{"formula": "rhombohedral Cr8Fe3CuS16", "sg": "R3m", "xc": "DFT (r2SCAN)", "electrons per atom (filled shells, Cu 3d)": 9.7, "band centre from the Fermi level (filled shells, Cu 3d) [eV]": -2.11, "electrons per atom (filled shells, Fe 3d)": 6.3, "band centre from the Fermi level (filled shells, Fe 3d) [eV]": -3.75, "electrons per atom (filled shells, Cr 3d)": 4.7, "band centre from the Fermi level (filled shells, Cr 3d) [eV]": -2.73}
{"formula": "Al2Si2O5(OH)4", "sg": "Cc", "xc": "r2SCAN+rVV10", "electrons per atom (filled shells, Al 3p)": 0.7, "band centre from the valence band top (filled shells, Al 3p) [eV]": -3.75, "electrons per atom (filled shells, H 1s)": 0.3, "band centre from the valence band top (filled shells, H 1s) [eV]": -5.50, "electrons per atom (filled shells, Si 3p)": 0.9, "band centre from the valence band top (filled shells, Si 3p) [eV]": -5.03}
{"formula": "tetragonal Ir5FeV4", "sg": "P4/mmm", "xc": "DFT (r2SCAN)", "electrons per atom (filled shells, V 3d)": 3.8, "band centre from the Fermi level (filled shells, V 3d) [eV]": -2.28, "electrons per atom (filled shells, Fe 3d)": 6.5, "band centre from the Fermi level (filled shells, Fe 3d) [eV]": -3.83, "electrons per atom (filled shells, Ir 5d)": 7.9, "band centre from the Fermi level (filled shells, Ir 5d) [eV]": -3.54}
{"formula": "hexagonal AlTa4C2P", "sg": "P-6m2", "xc": "DFT (r2SCAN)", "electrons per atom (filled shells, P 3p)": 3.6, "band centre from the Fermi level (filled shells, P 3p) [eV]": -4.79}
{"formula": "CsNaN4", "sg": "I41/amd", "xc": "DFT (r2SCAN)", "electrons per atom (filled shells, Cs 5p)": 6.0, "band centre from the Fermi level (filled shells, Cs 5p) [eV]": -10.34, "electrons per atom (filled shells, N 2p)": 3.4, "band centre from the Fermi level (filled shells, N 2p) [eV]": -7.50}
{"formula": "NaIn2UI6", "sg": "R3", "xc": "r2SCAN+U", "electrons per atom (filled shells, I 5p)": 5.3, "band centre from the valence band top (filled shells, I 5p) [eV]": -2.51}
{"formula": "K2NbBr2Cl4", "sg": "C2/m", "xc": "r2SCAN+rVV10", "electrons per atom (filled shells, K 3p)": 6.0, "band centre from the valence band top (filled shells, K 3p) [eV]": -14.03, "electrons per atom (filled shells, Nb 4d)": 3.6, "electrons per atom (filled shells, Br 4p)": 5.5, "band centre from the valence band top (filled shells, Br 4p) [eV]": -3.29, "electrons per atom (filled shells, Cl 3p)": 5.5}
{"formula": "rhombohedral SnPd4Mg2Y", "sg": "R-3m", "xc": "DFT (r2SCAN)", "electrons per atom (filled shells, Y 4d)": 2.1, "band centre from the Fermi level (filled shells, Y 4d) [eV]": -2.90, "electrons per atom (filled shells, Pd 4d)": 9.5, "band centre from the Fermi level (filled shells, Pd 4d) [eV]": -3.40, "electrons per atom (filled shells, Sn 5s)": 1.4, "band centre from the Fermi level (filled shells, Sn 5s) [eV]": -8.33}
{"formula": "monoclinic TcPb2Br8", "sg": "C2/m", "xc": "r2SCAN+rVV10", "electrons per atom (filled shells, Pb 6s)": 2.0, "band centre from the valence band top (filled shells, Pb 6s) [eV]": -6.61, "electrons per atom (filled shells, Pb 6p)": 1.4, "electrons per atom (filled shells, Tc 4d)": 5.3, "band centre from the valence band top (filled shells, Tc 4d) [eV]": -2.87, "electrons per atom (filled shells, Br 4p)": 5.3}
{"formula": "Ba7Al4Sn9", "sg": "Fmm2", "xc": "DFT (r2SCAN)", "electrons per atom (filled shells, Ba 5p)": 6.0, "band centre from the Fermi level (filled shells, Ba 5p) [eV]": -14.14, "electrons per atom (filled shells, Al 3p)": 2.4, "band centre from the Fermi level (filled shells, Al 3p) [eV]": -3.25, "electrons per atom (filled shells, Sn 5s)": 1.5, "band centre from the Fermi level (filled shells, Sn 5s) [eV]": -7.33}
{"formula": "monoclinic AgPtLa2", "sg": "P21/m", "xc": "DFT (r2SCAN)", "electrons per atom (filled shells, La 5d)": 2.2, "band centre from the Fermi level (filled shells, La 5d) [eV]": -2.11, "electrons per atom (filled shells, La 4f)": 0.2, "band centre from the Fermi level (filled shells, La 4f) [eV]": -2.16, "electrons per atom (filled shells, Pt 5d)": 8.9, "band centre from the Fermi level (filled shells, Pt 5d) [eV]": -3.39}
{"formula": "triclinic MgMn2Fe2P4O16", "sg": "P1", "xc": "r2SCAN+U", "electrons per atom (filled shells, Mn 3d)": 5.0, "band centre from the valence band top (filled shells, Mn 3d) [eV]": -3.45, "electrons per atom (filled shells, Fe 3d)": 5.9, "band centre from the valence band top (filled shells, Fe 3d) [eV]": -5.28, "electrons per atom (filled shells, P 3p)": 1.0, "band centre from the valence band top (filled shells, P 3p) [eV]": -6.78}
{"formula": "orthorhombic GaInMgO4", "sg": "Imma", "xc": "DFT (r2SCAN)", "electrons per atom (filled shells, Ga 4p)": 0.8, "band centre from the valence band top (filled shells, Ga 4p) [eV]": -3.18, "electrons per atom (filled shells, O 2p)": 5.1, "band centre from the valence band top (filled shells, O 2p) [eV]": -2.05}
{"formula": "tetragonal Ir4Th2LiSi3", "sg": "P-4m2", "xc": "DFT (r2SCAN)", "electrons per atom (filled shells, Si 3p)": 2.8, "band centre from the Fermi level (filled shells, Si 3p) [eV]": -4.06}
{"formula": "tetragonal Ag2LiPSe4", "sg": "I-4", "xc": "DFT (r2SCAN)", "electrons per atom (filled shells, Ag 4d)": 9.9, "band centre from the valence band top (filled shells, Ag 4d) [eV]": -3.24, "electrons per atom (filled shells, P 3p)": 2.9, "electrons per atom (filled shells, Se 4p)": 4.7, "band centre from the valence band top (filled shells, Se 4p) [eV]": -2.68}
{"formula": "tetragonal PtNi3", "sg": "P4/mmm", "xc": "DFT (r2SCAN)", "electrons per atom (filled shells, Ni 3d)": 8.8, "band centre from the Fermi level (filled shells, Ni 3d) [eV]": -2.20, "electrons per atom (filled shells, Pt 5d)": 9.0, "band centre from the Fermi level (filled shells, Pt 5d) [eV]": -3.88}
{"formula": "monoclinic Li3ZnCO7P", "sg": "P21", "xc": "DFT (r2SCAN)", "electrons per atom (filled shells, Zn 3d)": 10, "band centre from the valence band top (filled shells, Zn 3d) [eV]": -4.13, "electrons per atom (filled shells, C 2p)": 1.4, "band centre from the valence band top (filled shells, C 2p) [eV]": -6.27, "electrons per atom (filled shells, P 3p)": 1.1, "band centre from the valence band top (filled shells, P 3p) [eV]": -5.28}
{"formula": "rhombohedral Al4Ta2C5", "sg": "R-3m", "xc": "DFT (r2SCAN)", "electrons per atom (filled shells, Ta 5d)": 3.7, "electrons per atom (filled shells, Al 3p)": 1.5, "electrons per atom (filled shells, C 2p)": 3.7, "band centre from the Fermi level (filled shells, C 2p) [eV]": -3.80}
{"formula": "CsCdVO4", "sg": "P21", "xc": "DFT (r2SCAN)", "electrons per atom (filled shells, Cs 5p)": 6.0, "band centre from the valence band top (filled shells, Cs 5p) [eV]": -6.22, "electrons per atom (filled shells, Cd 4d)": 9.9, "band centre from the valence band top (filled shells, Cd 4d) [eV]": -6.35, "electrons per atom (filled shells, V 3d)": 3.0, "band centre from the valence band top (filled shells, V 3d) [eV]": -2.78}
{"formula": "LaNb2N4", "sg": "Cmcm", "xc": "DFT (r2SCAN)", "electrons per atom (filled shells, La 5d)": 1.4, "band centre from the Fermi level (filled shells, La 5d) [eV]": -4.03, "electrons per atom (filled shells, La 4f)": 0.3, "band centre from the Fermi level (filled shells, La 4f) [eV]": -2.83, "electrons per atom (filled shells, Nb 4d)": 2.9, "band centre from the Fermi level (filled shells, Nb 4d) [eV]": -4.52}
{"formula": "monoclinic C6H16Cl2GeN8", "sg": "C2/c", "xc": "r2SCAN+rVV10", "electrons per atom (filled shells, N 2p)": 3.2, "band centre from the valence band top (filled shells, N 2p) [eV]": -4.41, "electrons per atom (filled shells, H 1s)": 0.7, "band centre from the valence band top (filled shells, H 1s) [eV]": -5.05, "electrons per atom (filled shells, Cl 3p)": 5.5, "band centre from the valence band top (filled shells, Cl 3p) [eV]": -1.52}
{"formula": "monoclinic NiI2O6", "sg": "P21", "xc": "DFT (r2SCAN)", "electrons per atom (filled shells, Ni 3d)": 8.2, "band centre from the valence band top (filled shells, Ni 3d) [eV]": -1.32, "electrons per atom (filled shells, I 5p)": 2.2, "band centre from the valence band top (filled shells, I 5p) [eV]": -5.75, "electrons per atom (filled shells, O 2p)": 4.9, "band centre from the valence band top (filled shells, O 2p) [eV]": -3.22}
{"formula": "orthorhombic NiHf2N", "sg": "Cmcm", "xc": "DFT (r2SCAN)", "electrons per atom (filled shells, Hf 5d)": 2.8, "band centre from the Fermi level (filled shells, Hf 5d) [eV]": -2.99, "electrons per atom (filled shells, Ni 3d)": 8.8, "band centre from the Fermi level (filled shells, Ni 3d) [eV]": -2.06, "electrons per atom (filled shells, N 2p)": 4.1, "band centre from the Fermi level (filled shells, N 2p) [eV]": -5.41}
{"formula": "orthorhombic AgCeFrS3", "sg": "Cmcm", "xc": "r2SCAN+rVV10", "electrons per atom (filled shells, Ag 4d)": 9.8, "band centre from the valence band top (filled shells, Ag 4d) [eV]": -3.53, "electrons per atom (filled shells, Ce 5d)": 2.2, "electrons per atom (filled shells, Ce 4f)": 1.0, "band centre from the valence band top (filled shells, Ce 4f) [eV]": -0.79, "electrons per atom (filled shells, S 3p)": 4.7}